Simulation summary

| Crystal | Symmetry | Method | Remark | Highest optical phonon frequency at Γ [cm⁻¹] |
|---|---|---|---|---|
| In3Au4Sb3 | P3m1 | MACE-MPA-0 (machine-learned potential) | without LO-TO splitting | 122 |